{"formula": "the aqueous oxidation of the Si-Ge bond of Si(GeH3)(OH)2-GeH3 (a cluster model of SiGe) by HO2⁻", "case": "4 further explicit waters, etchant at 1 mol/L, multistep oxidation", "xc": "r2SCAN-D4/SMD//B3LYP-D4", "remark": "this method missed its lab check; the change with temperature is unreliable; ωB97M-V's barriers for Ge and SiGe are far above those from measured etch rates", "log10 of the per-bond transition state theory rate in s⁻¹ at 80 °C in 1 M etchant": 6.9}
{"formula": "HF-induced Sc–O bond scission in Sc(OH)2(H2O)-OSi(OH)3 (a cluster representing scandium silicate) in water", "case": "pathway with the entering group first bound to the metal, at 1 M etchant with 3 more explicit waters", "xc": "PBE0-D3(BJ)/SMD//B3LYP-D4", "remark": "this method missed its lab check; the change with temperature is unreliable; the metal has fewer neighbors than in many solids, so may react far more easily than its film; the metal may hold too few waters; ωB97M-V's barriers on metals are below measured ones; forms with a further bridge, which can be much lower, were left out", "log10 of the per-bond transition state theory rate in s⁻¹ at 80 °C in 1 M etchant": 4.9}
{"formula": "aqueous cleavage of the Sn-O bond of Sn(OH)3-OIn(OH)2(H2O) (a cluster model of an oxide of In, Ga, Zn or Sn, such as IGZO or ITO) by HF with H3O⁺", "case": "3 additional explicit water molecules, 1 M preassociated etchant, incoming ligand binds to the metal first", "xc": "ωB97M-V/SMD//B3LYP-D4", "remark": "this method missed its lab check; the change with temperature is unreliable; the metal has fewer neighbors than in many solids, so may react far more easily than its film; the metal may hold too few waters; ωB97M-V's barriers on metals are below measured ones; forms with a further bridge, which can be much lower, were left out", "log₁₀(k_TST/s⁻¹) per bond (80 °C, [preassociated etchant] = 1 M)": 5.4}
{"formula": "NH3-assisted reaction of H2O with Si(SiH3)2(OH)-H (Si cluster model) that breaks the Si–H bond in aqueous solution", "case": "3 additional explicit water molecules, 1 M etchant, associative mechanism", "xc": "LC-ωPBE-D3(BJ)/SMD//B3LYP-D4", "remark": "this method missed its lab check; the change with temperature is unreliable; rough, as its top isn't a saddle", "log10 of the per-bond transition state theory rate in s⁻¹ at 80 °C in 1 M etchant": 0.4}
{"formula": "F⁻-mediated splitting of Ge(SiH3)(OH)F-SiH3 (SiGe model cluster) at its Ge–Si bond under aqueous conditions", "case": "3 additional explicit water molecules, 1 M etchant, associative mechanism", "xc": "ωB97M-V/C-PCM//B3LYP-D4", "remark": "this method missed its lab check; the change with temperature is unreliable; B3LYP-D4 and ωB97M-V disagree, so the saddle may be misplaced; ωB97M-V's barriers for Ge and SiGe are far above those from measured etch rates", "log10 of the per-bond transition state theory rate in s⁻¹ at 80 °C in 1 M etchant": -6.5}
{"formula": "GeH(SiH3)2-GeH3 SiGe cluster model with its Ge-Ge bond oxidized by peroxyacetic acid in aqueous solution", "case": "3 extra explicit waters, c(etchant) = 1 mol/L, oxidation in one step", "xc": "PBE0-D3(BJ)/SMD//B3LYP-D4", "remark": "this method missed its lab check; B3LYP-D4 and ωB97M-V disagree, so the saddle may be misplaced; ωB97M-V's barriers for Ge and SiGe are far above those from measured etch rates", "log10 of the per-bond transition state theory rate in s⁻¹ at 25 °C in 1 M etchant": -10.2}
{"formula": "the aqueous cleavage of the In-N bond of In(OH)F(H2O)-NHIn(OH)2(H2O) (a cluster model of InN) by OH⁻", "case": "3 further explicit waters, etchant at 1 mol/L, hydrolysis", "xc": "ωB97M-V/C-PCM//B3LYP-D4", "remark": "this method missed its lab check; the change with temperature is unreliable; the metal has fewer neighbors than in many solids, so may react far more easily than its film; the metal may hold too few waters; ωB97M-V's barriers on metals are below measured ones; forms with a further bridge, which can be much lower, were left out", "log10 of the per-bond transition state theory rate in s⁻¹ at 80 °C in 1 M etchant": 3.0}
{"formula": "Si–O bond-breaking step in the wet etching of SiO2 (modeled by the Si(OSiH3)(OH)2-OH cluster) by aqueous HF with HCl", "case": "3 extra explicit H2O, [preassociated etchant] = 1 M, associative mechanism", "xc": "LC-ωPBE-D3(BJ)/SMD//B3LYP-D4", "remark": "this method missed its lab check; the change with temperature is unreliable", "log₁₀(k_TST/s⁻¹) per bond (80 °C, [preassociated etchant] = 1 M)": 2.3}
{"formula": "the aqueous cleavage of the In-Sb bond of InCl2(H2O)-SbH2 (a cluster model of InSb) by acid hydrolysis with H3O⁺", "case": "3 further explicit waters, etchant at 1 mol/L, hydrolysis", "xc": "ωB97M-V/C-PCM//B3LYP-D4", "remark": "this method missed its lab check; the change with temperature is unreliable; the metal has fewer neighbors than in many solids, so may react far more easily than its film; the metal may hold too few waters; ωB97M-V's barriers on metals are below measured ones", "log10 of the per-bond transition state theory rate in s⁻¹ at 80 °C in 1 M etchant": -5.7, "log10 of the per-bond transition state theory rate in s⁻¹ at 160 °C in 1 M etchant": -4.1}
{"formula": "the aqueous cleavage of the Si-N bond of SiF3-N(SiH3)2 (a cluster model of silicon nitride) by HF", "case": "6 further explicit waters, etchant at 1 mol/L, associative path", "xc": "ωB97M-V/C-PCM//B3LYP-D4", "remark": "this method missed its lab check; the change with temperature is unreliable; ωB97M-V's Si-N barriers are far below those from measured etch rates", "log10 of the per-bond transition state theory rate in s⁻¹ at 80 °C in 1 M etchant": 5.8}
{"formula": "reaction of HF with Zr(OH)3–OZr(OH)3 (model compound for ZrO2) that cleaves the Zr–O linkage in aqueous solution", "case": "pathway with the entering group first bound to the metal, at 1 M etchant with 4 more explicit waters", "xc": "ωB97M-V/C-PCM//B3LYP-D4", "remark": "this method missed its lab check; the change with temperature is unreliable; the metal has fewer neighbors than in many solids, so may react far more easily than its film; the metal may hold too few waters; ωB97M-V's barriers on metals are below measured ones; forms with a further bridge, which can be much lower, were left out", "log10 of the per-bond transition state theory rate in s⁻¹ at 80 °C in 1 M etchant": 2.7}
{"formula": "aqueous cleavage of the Si-O bond of Si(CH=CH2)(CH3)2-OSiH3 (a cluster model of a silylated oxide or low-k film) by HF with H3O⁺", "case": "3 additional explicit water molecules, 1 M preassociated etchant, direct pathway without adduct formation", "xc": "r2SCAN-D4/SMD//B3LYP-D4", "remark": "this method missed its lab check; the change with temperature is unreliable", "log₁₀(k_TST/s⁻¹) per bond (80 °C, [preassociated etchant] = 1 M)": -1.1}
{"formula": "the aqueous cleavage of the Si-N bond of SiF3-NHSiH3 (a cluster model of silicon nitride) by water", "case": "no further explicit waters, etchant at 1 mol/L, associative path", "xc": "PBE0-D3(BJ)/SMD//B3LYP-D4", "remark": "this method missed its lab check; the change with temperature is unreliable; ωB97M-V's Si-N barriers are far below those from measured etch rates", "decadic logarithm of the Eyring–Polanyi rate per bond in s⁻¹ at 80 °C in neat water": -2.5, "decadic logarithm of the Eyring–Polanyi rate per bond in s⁻¹ at 160 °C in neat water": -0.5}
{"formula": "reaction in which H2O2 oxidizes the Si-Si bond of the silicon model cluster Si(SiH3)(OH)2-SiH3 in water", "case": "stepwise oxidative pathway, 1 M etchant, 2 added explicit waters", "xc": "ωB97M-V/C-PCM//B3LYP-D4", "remark": "this method missed its lab check; the change with temperature is unreliable", "log10 of the per-bond transition state theory rate in s⁻¹ at 80 °C in 1 M etchant": -2.2}
{"formula": "Si–O bond-breaking step in the wet etching of SiO2 (modeled by the Si(OSiH3)(OH)F-OSiH3 cluster) by aqueous HF with HCl", "case": "3 extra explicit H2O, [preassociated etchant] = 1 M, associative mechanism", "xc": "ωB97M-V/C-PCM//B3LYP-D4", "remark": "this method missed its lab check; the change with temperature is unreliable", "log₁₀(k_TST/s⁻¹) per bond (80 °C, [preassociated etchant] = 1 M)": 2.5}
{"formula": "wet-chemical oxidation of the germanium–silicon bond in GeH(SiH3)2–SiH3 (SiGe cluster model) by aqueous peracetic acid", "case": "3 extra explicit waters, c(etchant) = 1 mol/L, oxidation in one step", "xc": "r2SCAN-D4/SMD//B3LYP-D4", "remark": "this method missed its lab check; ωB97M-V's barriers for Ge and SiGe are far above those from measured etch rates", "log10 of the per-bond transition state theory rate in s⁻¹ at 25 °C in 1 M etchant": 1.1}
{"formula": "the aqueous cleavage of the Si-O bond of SiF3-OSiH3 (a cluster model of SiO2) by HF2⁻", "case": "6 further explicit waters, etchant at 1 mol/L, associative path", "xc": "ωB97M-V/C-PCM//B3LYP-D4", "remark": "this method missed its lab check; the change with temperature is unreliable", "log10 of the per-bond transition state theory rate in s⁻¹ at 80 °C in 1 M etchant": 6.3}
{"formula": "the aqueous cleavage of the Si-N bond of Si(NH2)3-NH2 (a cluster model of silicon nitride) by water", "case": "2 further explicit waters, in pure water, associative path", "xc": "r2SCAN-D4/SMD//B3LYP-D4", "remark": "this method missed its lab check; the change with temperature is unreliable; ωB97M-V's Si-N barriers are far below those from measured etch rates", "decadic logarithm of the Eyring–Polanyi rate per bond in s⁻¹ at 80 °C in neat water": 1.5, "decadic logarithm of the Eyring–Polanyi rate per bond in s⁻¹ at 160 °C in neat water": 2.1}
{"formula": "silicon–oxygen bond rupture by F⁻ in water for the SiF3–OAl(OH)2(H2O) cluster representing aluminum silicate", "case": "3 additional explicit water molecules, 1 M etchant, associative mechanism", "xc": "PBE0-D3(BJ)/SMD//B3LYP-D4", "remark": "this method missed its lab check; the change with temperature is unreliable; the metal has fewer neighbors than in many solids, so may react far more easily than its film; the metal may hold too few waters; forms with a further bridge, which can be much lower, were left out", "log10 of the per-bond transition state theory rate in s⁻¹ at 80 °C in 1 M etchant": 8.0}
{"formula": "aqueous-phase Si–N bond breaking by H3PO4 in silicon nitride modeled by the SiF3-N(SiH3)2 cluster", "case": "2 additional explicit water molecules, 1 M etchant, associative mechanism", "xc": "PBE0-D3(BJ)/SMD//B3LYP-D4", "remark": "this method missed its lab check; the change with temperature is unreliable; ωB97M-V's Si-N barriers are far below those from measured etch rates", "log10 of the per-bond transition state theory rate in s⁻¹ at 80 °C in 1 M etchant": 4.9, "log10 of the per-bond transition state theory rate in s⁻¹ at 160 °C in 1 M etchant": 4.3}
{"formula": "neutral Si–N hydrolysis of Si(OH)3-NHSiH3 (Si3N4 cluster model) in water", "case": "1 additional explicit water molecule(s), neat water, associative pathway", "xc": "ωB97M-V/C-PCM//B3LYP-D4", "remark": "this method missed its lab check; the change with temperature is unreliable; ωB97M-V's Si-N barriers are far below those from measured etch rates", "decadic logarithm of the Eyring–Polanyi rate per bond in s⁻¹ at 80 °C in neat water": -3.7, "decadic logarithm of the Eyring–Polanyi rate per bond in s⁻¹ at 160 °C in neat water": -2.2}
{"formula": "F⁻-mediated splitting of SiH2(GeH3)-GeH3 (SiGe model cluster) at its Si–Ge bond under aqueous conditions", "case": "1 extra explicit H2O, 1 M etchant, associative mechanism", "xc": "DLPNO-CCSD(T)/CBS//B3LYP-D4 plus ωB97M-V/SMD solvation", "remark": "this method missed its lab check; the change with temperature is unreliable; with so few waters the barrier may be far off; ωB97M-V's barriers for Ge and SiGe are far above those from measured etch rates", "log10 of the per-bond transition state theory rate in s⁻¹ at 80 °C in 1 M etchant": 4.7}
{"formula": "aqueous Si(OH)3-F + OH⁻ reaction (Si-F bond broken)", "case": "4 additional explicit water molecules, 1 M etchant, associative mechanism", "xc": "LC-ωPBE-D3(BJ)/SMD//B3LYP-D4", "remark": "this method missed its lab check; the change with temperature is unreliable", "log10 of the per-bond transition state theory rate in s⁻¹ at 80 °C in 1 M etchant": 6.3}
{"formula": "the aqueous cleavage of the Al-N bond of AlCl2(H2O)-NH2 (a cluster model of AlN) by HBr", "case": "3 further explicit waters, etchant at 1 mol/L, its parts already together, a path on which the metal first binds the new group", "xc": "ωB97M-V/C-PCM//B3LYP-D4", "remark": "this method missed its lab check; the change with temperature is unreliable; the metal has fewer neighbors than in many solids, so may react far more easily than its film; the metal may hold too few waters; ωB97M-V's barriers on metals are below measured ones", "log₁₀(k_TST/s⁻¹) per bond (80 °C, [preassociated etchant] = 1 M)": -0.9}